When Dy-doped, O-deficient tetragonal Hf₀.₅Zr₀.₅O₂ (P42/nmc) with Dy on 6.25% of cation sites and compensating vacancies on 1.56% of O sites (σ = 0, single SQS configuration, Hf₁₅Zr₁₅Dy₂O₆₃) is calculated with r2SCAN+rVV10, the effective coordination number of dysprosium is 7.7, the d_mean(Dy), bond length is 2.324 Å, the effective coordination number of hafnium is 6.6, the d_mean(Hf), bond length is 2.138 Å, the effective coordination number of zirconium is 6.9 and the d_mean(Zr), bond length is 2.162 Å. When Dy-doped, O-deficient tetragonal HfO₂ (P42/nmc) with Dy on 12.5% of cation sites and compensating vacancies on 3.12% of O sites (σ = 0, single SQS configuration, Hf₂₈Dy₄O₆₂) is calculated with r2SCAN+rVV10 (remark: the tetragonal cell is distorted, and is tetragonal only on average), the effective coordination number of dysprosium is 7.8, the d_mean(Dy), bond length is 2.344 Å, the effective coordination number of hafnium is 6.7, the d_mean(Hf), bond length is 2.135 Å, the effective coordination number of oxygen is 3.4 and the d_mean(O), bond length is 2.154 Å. When polar orthorhombic (Pca21) ZrO₂ with Dy on 6.25% of the cation sites and compensating vacancies on 1.56% of the O sites (σ = 0, single SQS configuration, Zr₃₀Dy₂O₆₃) is calculated with r2SCAN+rVV10, the effective coordination number of dysprosium is 6.4, the d_mean(Dy), bond length is 2.273 Å, the effective coordination number of zirconium is 6.6, the d_mean(Zr), bond length is 2.144 Å, the effective coordination number of oxygen is 3.4 and the d_mean(O), bond length is 2.148 Å.